Task: estimate the HSE06 hybrid DFT result for the In-Li pair (In_Ga–Li_Ga) in hexagonal gallium mononitride (charge 0, spin 1, about C1 symmetry, nucleus: Ga with 4 N at 1.91 to 1.96 Å, 1.96 Å from the atom with the most spin) (remark: the isotropic part lacks core polarization).
Answer: ⁶⁹Ga isotropic hyperfine coupling -47.4 MHz and ⁶⁹Ga anisotropic hyperfine parameter b (A∥ = a + 2b) 1.14 MHz